Compound & Symmetry & Case & Theory & Total mass-weighted distortion ΔQ (0/-1) [amu^½ Å] & Maximum atomic displacement between charge states 0 and -1 [Å] \\
\hline
β-Si$_{3}$N$_{4}$ & P6$_{3}$/m & Fe interstitial (Fe$_\text{i}$), net magnetization 2 μB (q = 0), 3 μB (q = -1), metastable geometry for q = -1 & DFT-HSE06 & 3.60 & 0.53 \\